DFT results

β-ZrF4 (-111) facet, ligand transfer F* + AlH(CH3)2 → H* + AlF(CH3)2, which hands H to a top Zr atom (originally bonded to 6 F), 1.80 nm² cell; r2SCAN+rVV10; equilibrium length of the newly formed H-Zr bond in the optimized product structure: 1.84 Å